Calculated properties

Formula	Space group	Functional	Density [g/cm³]	E_compound − E_competing phases [meV per atom]	Cohesion energy [eV/atom]	N(E_F) [per eV per atom]
LaNiZn2	Cmcm	PBE	7.24	-35	3.21	0.50